First-principles data

formula; system; method; remark; result
defect complex of an oxygen vacancy and an added hydrogen atom near the a-SiO₂/a-InGaZnO₄ heterointerface (model 2); distance from interface 2 into the amorphous InGaZnO₄: 2.1 Å; r²SCAN; "one site in one model; a lower structure may be missing; the passivant doesn't stay bonded at the defect; its depth differs with its charge; not checked against measurements"; "energy released on binding a free H atom, with the Fermi level at the valence-band maximum of amorphous InGaZnO₄ 4.21 eV; Eb(H) at EF = midgap of a-InGaZnO₄ (vs. free H atom, Eb > 0 means bound) 3.46 eV; binding energy with respect to atomic H (positive = exothermic binding) at EF = EC of amorphous InGaZnO₄ 2.70 eV"
an O vacancy with added H near the interface of amorphous HfO2 on amorphous In3GaZn2O8; 2.9 Å into the amorphous In3GaZn2O8 from interface 1; r²SCAN; "one site in one model; includes a wider rearrangement of the stack; a lower structure may be missing; the passivant doesn't stay bonded at the defect; its depth differs with its charge; not checked against measurements"; "energy released on binding a free H atom, with the Fermi level at the valence-band maximum of amorphous In₃GaZn₂O₈ 4.12 eV; Eb(H) at EF = midgap of a-In₃GaZn₂O₈ (vs. free H atom, Eb > 0 means bound) 3.53 eV; binding energy with respect to atomic H (positive = exothermic binding) at EF = EC of amorphous In₃GaZn₂O₈ 2.94 eV"
Ti substituting for Zn, with H added, near the a-HfO₂/a-InGaZn₄O₇ interface; distance from interface 1 into the amorphous InGaZn₄O₇: 2.0 Å; r²SCAN; "one site in one model; an unsure charge correction; not checked against measurements"; "energy released on binding a free H atom, with the Fermi level at the valence-band maximum of amorphous InGaZn₄O₇ 4.49 eV; Eb(H) at EF = midgap of a-InGaZn₄O₇ (vs. free H atom, Eb > 0 means bound) 3.83 eV; binding energy with respect to atomic H (positive = exothermic binding) at EF = EC of amorphous InGaZn₄O₇ 3.17 eV"
V_Ga–H complex near the a-Al₂O₃/a-InGaZnO₄ interface; distance from interface 1 into the amorphous InGaZnO₄: 2.2 Å; HISS; "one site in one model; includes a wider rearrangement of the stack; the passivant doesn't stay bonded at the defect; an unsure charge correction; not checked against measurements"; energy released on binding a free H atom, with the Fermi level at the valence-band maximum of amorphous InGaZnO₄ 6.69 eV
V_O–H complex near the a-HfO₂/a-InGa₃Zn₂O₈ interface; distance from interface 1 into the amorphous InGa₃Zn₂O₈: 0.7 Å; HSE; "one site in one model; includes a wider rearrangement of the stack; the passivant doesn't stay bonded at the defect; not checked against measurements"; energy gain on capture of a free H atom (positive if bound) without change of the charge state +1 3.45 eV
a C dangling bond (backed by three Si) with added H near the interface of SiO2 on the polar faces of 4H-SiC (model 3); 0.9 Å into the 4H-SiC from interface 2, the C face, (000-1), of 4H-SiC against SiO2; HISS; "one site in one model; a lower structure may be missing; the same calculation in HSE06 missed its lab check"; "energy gain on capture of a free H atom (positive if bound) without change of the charge state 0 4.47 eV; energy gained on binding a free H atom with the Fermi level at the top of the 4H-SiC valence band 4.47 eV; binding energy with respect to free atomic hydrogen for a mid-gap Fermi level in 4H-SiC (positive means favourable) 4.47 eV; energy cost of removing the bound H as a free atom with EF at the conduction band edge of 4H-SiC 2.95 eV"